Calculated properties

monoclinic RbPdNpSe3 (P21/m, No. 11)
functional: r2SCAN+rVV10
energy of formation: -1.28 eV/atom

tetragonal Ti2Ni2Pd (P4/mbm, No. 127)
functional: r2SCAN
plasma frequency: 2.83 eV
rms Fermi velocity: 2.71 ×10⁵ m/s
resistivity times mean free path: 18.4 ×10⁻¹⁶ Ω m²
lowest plasma frequency: 2.37 eV
highest plasma frequency: 3.59 eV
resistivity times mean free path along best axis: 11.9 ×10⁻¹⁶ Ω m²

NbMnPt6 (P4/mmm)
functional: r2SCAN
sizes of spin moments (with spin-orbit coupling, Mn): 4.23 μB
net spin moment (with spin-orbit coupling): 5.02 μB per formula unit

rhombohedral La7AsBr12 (R-3, No. 148)
functional: r2SCAN+rVV10
volume: 34.6 Å³/atom

InTi4N3 (P63/mmc)
functional: r2SCAN
resistivity times mean free path along worst axis: 51.6 ×10⁻¹⁶ Ω m²

tetragonal BaMg2ZnGe (I4mm, No. 107)
functional: r2SCAN
colour CIELAB (L*): 79
colour CIELAB (a*): 4
colour CIELAB (b*): 6
colour CIELAB (C*): 7

monoclinic Ba2Ir3O10 (C2/m, No. 12)
functional: r2SCAN
bulk over shear modulus: 2.03
longitudinal sound speed: 5.03 km/s
transverse sound speed: 2.74 km/s
mean sound speed: 3.06 km/s
Debye temperature: 387 K
minimum lattice thermal conductivity: 1.1 W/(m K)

monoclinic TiVO4 (Cm, No. 8)
functional: r2SCAN+U
Curie temperature: 32 K
mean field temperature: 43 K
Curie Weiss temperature: 43 K
magnon bandwidth: 33 meV
spin wave stiffness: 67 meV Å²
exchange stiffness: 0.40 pJ/m

monoclinic HfPdAg (C2/m, No. 12)
functional: r2SCAN
states at the Fermi level per eV per atom of its element (Hf 5d): 0.55
states at the Fermi level per eV per atom of its element (Pd 4d): 0.090
states at the Fermi level per eV per atom of its element (Ag 4d): 0.031

Rb2Li3Cl5 (Immm)
functional: r2SCAN
computed band gap: 5.31 eV

SrCu(CO3)2 (P-1)
functional: r2SCAN
effective density of valence states at 300 K: 1.9e+20 per cm³
distance to the next valence band of its spin: 0.58 eV
distance to the valence top of the other spin: 0.10 eV

orthorhombic Ba3Sb (Pnma, No. 62)
functional: r2SCAN+rVV10
mean Bader charge (Ba): 0.66 e
mean Bader charge (Sb): -1.98 e

monoclinic Ca3RuBr3 (P21/m, No. 11)
functional: HSE06
computed band gap: 0.00 eV

Y2ZnNiO6 (R-3)
functional: r2SCAN+U
distance to the next valence band: 0.17 eV

C8H8Br2O6 (P21/c)
functional: r2SCAN+rVV10
mean electron mass: 3.70 m_e

orthorhombic CaSnN2 (Pna21, No. 33)
functional: r2SCAN
energy of formation: -0.58 eV/atom